First-principles data

Calculations on the (110) surface of Ti5S4 [I4/m] (slab: large) with DFT (r2SCAN) yield an adsorption energy of Cl by r2SCAN of -1.96 eV, an adsorption energy of OH by r2SCAN of -1.45 eV and an adsorption energy of Cl less that of OH by r2SCAN of -0.51 eV. Calculations on the (010) surface of Mg3In4 [Cmmm] with DFT (r2SCAN) yield an adsorption energy of Cl by r2SCAN of -1.87 eV.